First-principles data

We ran GGA-PBE on Li2TaNbO6 in R3 and found that its LiNbO3–LiTaO3 mixing energy (R-3 endmembers as reference) is 1.588 meV atom⁻¹.